First-principles data

| compound | space group | method | remark | ΔEf [eV per atom] | experiment |
|---|---|---|---|---|---|
| Mg4Bi6O13 | Amm2, no. 38 | MACE-MPA-0 (machine-learned potential) | - | -1.78 | - |
| Ag2PtF6 | R-3, no. 148 | SG4 | doubtful: it includes the strain energy of another functional's geometry | -1.11 | - |
| ordered In0.5Ga0.5Se0.5S0.5 | Pm, no. 6 | hybrid DFT (HSE06) | - | -0.54 | - |
| Mo2CrMn3 | R-3m, no. 166 | MACE-MPA-0 (machine-learned potential) | - | -0.05 | - |
| In2Ga2P3As | R3m | PET-OMat-S (machine-learned potential) | - | -0.27 | - |
| Ba2MgP2 | Cmc21, no. 36 | DFT (LDA) | doubtful: it includes the strain energy of another functional's geometry | -1.04 | - |
| Au2Ag2In3Sn5 | Fmm2, no. 42 | DFT (LDA) | doubtful: it includes the strain energy of another functional's geometry | -0.11 | - |
| ordered Mg0.5Hg0.5O | Pmmn, no. 59 | vdW-DF-C09 | doubtful: it includes the strain energy of another functional's geometry | -1.65 | - |
| PdSiS3 | C2/m, no. 12 | DFT (LDA) | doubtful: it includes the strain energy of another functional's geometry | -0.63 | - |
| ordered Mg1.5Zn0.5PtSi | P3m1, no. 156 | DFT (LDA) | - | -0.63 | - |
| KBaBiI6 | P312, no. 149 | DFT (PBEsol) | - | -1.30 | - |
| Mn2B | I4/mcm, no. 140 | mBEEF | - | -0.09 | formation enthalpy -91.6 kJ/mol (tetragonal, 298 K) |
| YScV2O8 | I-4 | DFT (r2SCAN) | - | -3.19 | - |
| K2Cd2F4BrCl | I4mm | WC | - | -2.19 | - |
| Sn7C | P-43m, no. 215 | DFT (PBEsol) | - | 0.39 | - |
| WRu3 | Pm-3m | hybrid DFT (HSE06) | doubtful: it includes the strain energy of another functional's geometry | -0.03 | - |